orthorhombic Y3SbO7 (space group Cmcm, no. 63) was studied in DFT-r2SCAN, where its formation energy equals -3.2 eV per atom. Within DFT-r2SCAN, La2NiPt6B (space group R-3m) is found to have a quadrupole coupling size (Ni) of 13.0 MHz, a highest NQR line (Ni) of 6.49 MHz, a field gradient Vzz (B) of -0.08 ×10²¹ V/m², a field gradient's asymmetry (B) of 0.00, a quadrupole coupling size (B) of 0.083 MHz and a highest NQR line (B) of 0.042 MHz. Within DFT-r2SCAN, Zr3Ir2PtZn3 (space group P-62m) is found to have a mean Bader charge (Zr) of 1.71 e, a mean Bader charge (Ir) of -1.94 e, a mean Bader charge (Pt) of -1.46 e and a mean Bader charge (Zn) of 0.07 e. Within r²SCAN+rVV10, orthorhombic Cd3Zn2TeSe4 (space group Imm2, no. 44) is found to have an elastic constant (C44) of 27.2 GPa, an elastic constant (C55) of 25.9 GPa and an elastic constant (C66) of 11.4 GPa. Within DFT-r2SCAN, cubic HfNbRu2 (space group Fm-3m, no. 225) is found to have an interband ε2 (3 eV) of 26 and an interband ε2 (5 eV) of 13. rhombohedral SrAg3Ga3 (space group R-3m, no. 166) was studied in DFT-r2SCAN, where its volume equals 20 Å³ per atom. Within GW (G₀W₀@r²SCAN), InPO4·H2O (space group P-1) is found to have a computed band gap of 6.9 eV. monoclinic ScTaO4 (space group C2/c, no. 15) was studied in DFT-r2SCAN, where its electron density of states mass equals 2.4 m_e, its effective density of conduction states at 300 K equals 9.5e+19 per cm³, its distance to the next conduction band equals 0.00 eV, its hole mass equals 2.7 m_e, its hole density of states mass equals 5.4 m_e and its effective density of valence states at 300 K equals 3.2e+20 per cm³. monoclinic LaMg2Cu2 (space group C2/m, no. 12) was studied in DFT-r2SCAN, where its resistivity times mean free path along worst axis equals 22.9 ×10⁻¹⁶ Ω m². Within DFT-r2SCAN, tetragonal MnCoIr2 (space group I-4m2, no. 119) is found to have a reflectance (450 nm) of 65 %, a reflectance (550 nm) of 63 %, a reflectance (633 nm) of 63 % and a reflectance (650 nm) of 64 %. LaAs2 (space group Cmce) was studied in r²SCAN+rVV10, where its mean interband ε2 from 800 to 2500 nm equals 15. rhombohedral Fr2NaGa3F12 (space group R-3m, no. 166) was studied in DFT-r2SCAN, where its volume equals 16 Å³ per atom. cubic Fe7PtN2 (space group Fm-3m, no. 225) was studied in DFT-r2SCAN, where its magnetisation equals 2.04 T and its spin polarisation at Fermi level equals -46 %. tetragonal La8Rh5Pd (space group I-4, no. 82) was studied in DFT-r2SCAN, where its mean Bader charge (La) equals 1.24 e, its mean Bader charge (Rh) equals -1.69 e and its mean Bader charge (Pd) equals -1.48 e. Within DFT-r2SCAN, Ce2ThO6 (space group Immm) is found to have a field gradient Vzz (Ce) of -1.00 ×10²¹ V/m², a field gradient's asymmetry (Ce) of 0.08, a field gradient Vzz (Th) of 3.28 ×10²¹ V/m², a field gradient's asymmetry (Th) of 0.63, a quadrupole coupling size (Th) of 247 MHz and a highest NQR line (Th) of 69.5 MHz. triclinic VS2Br2 (space group P-1, no. 2) was studied in r²SCAN+rVV10, where its electron mass within layers equals 7.1 m_e, its electron density of states mass equals 9.3 m_e, its effective density of conduction states at 300 K equals 7.1e+20 per cm³, its distance to the next conduction band of its spin equals 0.08 eV, its hole mass equals 4.3 m_e and its hole mass within layers equals 4.4 m_e.